At the optB88-vdW level, VCu3 (space group Pm-3m, cubic) shows an E_f of 0.25 eV/atom.
At the PBEsol level, In2H2O2SeS (space group Pm, monoclinic) shows an E_f of -0.99 eV/atom.
According to LDA, Cu3AuZn4 (space group P4/mmm, tetragonal) has an E_f of -0.15 eV/atom.
At the PBEsol level, Ga4BAs5 (space group I-4m2) shows an E_f of -0.15 eV/atom.
According to r2SCAN, K2Tl3InCl6 (space group C2) has an E_f of -1.48 eV/atom.
At the r2SCAN+rVV10 level, BaAu5 (space group F-43m, cubic) shows an E_f of -0.41 eV/atom.
According to MS1, HfZrV10 (space group C2/m, monoclinic) (remark: doubtful: it includes the strain energy of another functional's geometry) has an E_f of 0.14 eV/atom.
According to LDA, TaNi2 (space group I4/mmm, tetragonal) (remark: doubtful: it includes the strain energy of another functional's geometry) has an E_f of -0.34 eV/atom.
According to HSE06, SrPbHgO2ICl (space group Cm, monoclinic) has an E_f of -1.48 eV/atom.
According to PET-OMat-S (machine-learned potential), Ga3AlAs2P2 (space group Pmm2, orthorhombic) has an E_f of -0.41 eV/atom.
At the r2SCAN+SOC level, Pb2HgSSe2 (space group Imm2) (remark: doubtful: it includes the strain energy of another functional's geometry) shows an E_f of -0.39 eV/atom.
According to PET-OMAD-S (machine-learned potential), In2NP (space group Pmn21, orthorhombic) has an E_f of 0.02 eV/atom.
According to AM05, Sr2Ge4Sb3As (space group Cm, monoclinic) has an E_f of -0.35 eV/atom.
According to PBEsol, Ba2Nb2O7 (space group C2/m) has an E_f of -2.94 eV/atom.
At the SOGGA level, Nb3B2 (space group P4/mbm, tetragonal) shows an E_f of -0.74 eV/atom.
According to PET-OMat-S (machine-learned potential), AgIn3As2Te2 (space group P-4m2) has an E_f of -0.26 eV/atom.